{"formula": "Cr4CdMgSe8", "sg": "F-43m", "xc": "r2SCAN0", "maximum site-projected spin moment [Bohr magnetons]": 3.238}